With HSE06 hybrid DFT, we obtain for Fe incorporated on the Co sublattice in CoTa2 (I4/mcm) (1 in 8) a substitution energy of 1.1 eV.
Calculations on Sn incorporated on the As sublattice in Pd5VAs (P4/mmm) (1 in 4) with HSE06 hybrid DFT (remark: doubtful: it includes the strain energy of another functional's geometry) yield a substitution energy of 0.2 eV.
With DFT (PBEsol), we obtain for Bi incorporated on the Sn sublattice (6-fold site) in Sn2SrTe3 (Pmc21) (1 in 8) a substitution energy of 0.7 eV.
With DFT (PBEsol), we obtain for Au incorporated on the Ag sublattice in AgPtMo5Nb (Pmm2) (1 in 4) a substitution energy of -0.9 eV.
Calculations on Pb incorporated on the Al sublattice in AlPdFeHf (I-4m2) (1 in 8) with r2SCAN meta-GGA yield a substitution energy of 1.5 eV.
Calculations on Bi incorporated on the Sn sublattice in Sn2Ag4Se5 (C2/m) (1 in 6) with HSE06 hybrid DFT (remark: doubtful: it includes the strain energy of another functional's geometry) yield a substitution energy of -0.2 eV.
Calculations on Sn substituting for P in LiZnPO4 (I-4) (1 in 5) with SevenNet-0+D3(BJ) (machine-learned potential) yield a substitution energy of 6.1 eV.
With DFT (PBEsol), we obtain for O incorporated on the C sublattice in Ti3SiCN (P-3m1) (1 in 8) (remark: doubtful) a substitution energy of -3.6 eV.
With DFT-LDA, we obtain for Cu incorporated on the Mg sublattice in Zn2MgS2Te (Imm2) (1 in 5) (remark: doubtful: it includes the strain energy of another functional's geometry) a substitution energy of 1.9 eV.
With r2SCAN meta-GGA, we obtain for Si incorporated on the Ga sublattice (next to 3 As and 1 P) in Al3Ga3PAs5 (Pmm2) (1 in 6) (remark: doubtful) a substitution energy of 1.8 eV.
With r²SCAN+D3(BJ)-ATM, we obtain for In incorporated on the Si sublattice (5-fold site) in CuSrSi3 (I4mm) (1 in 27) a substitution energy of 0.4 eV.
With HSE06 hybrid DFT, we obtain for Sr incorporated on the Ba sublattice in Ga2PtBa (R-3m) (1 in 8) a substitution energy of 0.1 eV.
With HSE06 hybrid DFT, we obtain for Pd incorporated on the Ni sublattice (site 1 of 3) in Ni5Mg3O8 (R-3m) (1 in 10) (remark: not the ground state; doubtful: the cells may be in different spin or electronic states, so their differences needn't come from the stated change) a substitution energy of 2.9 eV.
With DFT (PBEsol), we obtain for Zr substituting for In in La2ScInO6 (P21/c) (1 in 4) a substitution energy of -3.4 eV.
Calculations on Ag incorporated on the Ni sublattice (site 1 of 2) in Al6Cu3Ni2Pt (P4mm) (1 in 8) with DFT (PBEsol) yield a substitution energy of 1.6 eV.
Calculations on Ta incorporated on the Co sublattice in cubic Laves phase Co2Ti (1 in 16) with PET-OMat-S (machine-learned potential) yield a substitution energy of 0.6 eV.
With HSE06 hybrid DFT, we obtain for As incorporated on the Si sublattice (5-fold site) in AgAu4Ba2Si3 (C222) (1 in 9) a substitution energy of -0.8 eV.
Calculations on Zn substituting for In in Ba2InGa3Ge4 (P-4m2) (1 in 4) with HSE06 hybrid DFT (remark: doubtful: it includes the strain energy of another functional's geometry) yield a substitution energy of -0.3 eV.
With PET-MAD-S 1.6 (machine-learned potential), we obtain for Ge incorporated on the As sublattice in Y4SbAsSe2 (P2/m) (1 in 4) a substitution energy of 1.1 eV.
With HSE06 hybrid DFT, we obtain for Cu incorporated on the Ir sublattice in L12 Ir3Ti (Pm-3m) (1 in 24) a substitution energy of 1.1 eV.
With optB86b-vdW, we obtain for P substituting for N (site 2 of 2) in CdSiN2 (Pna21) (1 in 16) (remark: doubtful: it includes the strain energy of another functional's geometry) a substitution energy of 2.3 eV.
With DFT (PBEsol), we obtain for Sn substituting for Zn in Zn2PN3 (Cmc21) (1 in 12) a substitution energy of 3.4 eV.
With HSE06 hybrid DFT, we obtain for Li incorporated on the Mg sublattice (site 2 of 2) in Sn5ZnMg2O8 (Pmm2) (1 in 4) (remark: doubtful: it includes the strain energy of another functional's geometry) a substitution energy of 1.2 eV.
With r2SCAN meta-GGA, we obtain for Al incorporated on the Mg sublattice in Ni4MgP2 (P42/mnm) (1 in 4) a substitution energy of 1.3 eV.
With PET-OMat-S (machine-learned potential), we obtain for Be incorporated on the S sublattice in orthorhombic InS (Pnnm) (1 in 16) a substitution energy of 2.8 eV.
With DFT-LDA, we obtain for S substituting for As in Sr2CaNAs (Imma) (1 in 6) (remark: doubtful: it includes the strain energy of another functional's geometry) a substitution energy of -0.6 eV.
With r²SCAN+SOC, we obtain for As incorporated on the Te sublattice in Pb7S6Te (R-3m) (1 in 4) a substitution energy of 1.2 eV.
Calculations on Zn incorporated on the Cd sublattice in Bi2CdRa2 (C2/c) (1 in 6) with DFT (PBEsol) yield a substitution energy of 0.1 eV.
Calculations on La incorporated on the Hf sublattice in Zr2HfS4Se2 (P3m1) (1 in 4) with HSE06+D3(BJ) (remark: doubtful: it includes the strain energy of another functional's geometry) yield a substitution energy of 1.3 eV.
With DFT (PBEsol), we obtain for Pd substituting for Mn in AlB2-type MnB2 (P6/mmm) (1 in 8) (remark: not the ground state) a substitution energy of 2.9 eV.
Calculations on Al incorporated on the Pb sublattice (site 1 of 2) in CdPbSe2 (C2/m) (1 in 12) with DFT (PBEsol) (remark: doubtful) yield a substitution energy of 0.1 eV.
Calculations on Hg incorporated on the Zn sublattice in ZnNb3 (Pm-3n) (1 in 8) with HSE06 hybrid DFT yield a substitution energy of 0.1 eV.